DFT results

amorphous HfO$_{2}$ surface with an OH density of 6.7 nm⁻², reaction acetone → C3H5O* + H* (as an enolate), 1.19 nm² cell / r²SCAN+rVV10 (remark: not checked against measurements; one patch of a glass that a learned potential made) / reaction energy to the adsorbed products relative to the separated reactants (annealed surface): -0.63 eV